[BEEF-vdW] Ca2Cu3ZnGa4 (P-4m2), V_Ga^{0} center (site 1 of 3), 30-atom simulation cell, with respect to the elemental phases (remark: doubtful: it includes the strain energy of another functional's geometry): defect formation energy = 1.0 eV
[DFT-PBEsol] Au3In4Sn2 (I-4m2), V_Au^{0} center (next to 4 In and 4 Sn), 45-atom simulation cell, with respect to the elemental phases (remark: doubtful): defect formation energy = 1.0 eV
[DFT-HSE06] In4GaAl3P8 (Cm), P_In^{0} center (site 2 of 3), 32-atom simulation cell, with respect to the elemental phases (remark: doubtful: it includes the strain energy of another functional's geometry): defect formation energy = 2.6 eV
[r2SCAN+D3(BJ)-ATM+SOC] La8As5S3 (R-3m), La_i^{0} center, 32-atom simulation cell, with respect to the elemental phases (remark: doubtful: it includes the strain energy of another functional's geometry): defect formation energy = 3.9 eV
[PET-OMat-S+D3(BJ) (machine-learned potential)] HfZrS3Te (P2/m), neutral S-on-Te antisite, 24-atom cell, from the pure elements: defect formation energy = -1.4 eV
[PET-MAD-S 1.6 (machine-learned potential)] TiV3C2P2 (P3m1), neutral P vacancy (next to 3 Ti and 3 V), 32-atom cell, from the pure elements: defect formation energy = 2.2 eV
[DFT-HSE06] NbWAlC (P-3m1), V_C^{0} center (next to 6 W), 32-atom simulation cell, with respect to the elemental phases (remark: doubtful: it includes the strain energy of another functional's geometry): defect formation energy = -0.5 eV
[DFT (LDA)] YCo2P2 (P-3m1), V_Co^{0} center, 30-atom simulation cell, with respect to the elemental phases (remark: doubtful: it includes the strain energy of another functional's geometry): defect formation energy = 1.8 eV
[DFT-HSE06] La2Y4Sn3O2 (I4/mmm), Y_Sn^{0} center (8-fold site), 33-atom simulation cell, with respect to the elemental phases (remark: doubtful: it includes the strain energy of another functional's geometry): defect formation energy = 6.5 eV
[vdW-DF2] PbFCl-type calcium hydride chloride (P4/nmm), V_Ca^{0} center, 48-atom simulation cell, with respect to the elemental phases (remark: doubtful: it includes the strain energy of another functional's geometry): defect formation energy = 8.2 eV
[DFT-HSE06] Zr3NbC2N2 (P-6m2), V_Zr^{0} center (next to 3 C and 3 N), 32-atom simulation cell, with respect to the elemental phases (remark: doubtful: it includes the strain energy of another functional's geometry): defect formation energy = 6.0 eV
[DFT-r2SCAN] Ge5Si5C2 (P1), Li_i^{0} center, 48-atom simulation cell, with respect to the elemental phases (remark: doubtful: a reported test of magnetic order or of stability may not show what is said of it): defect formation energy = -0.7 eV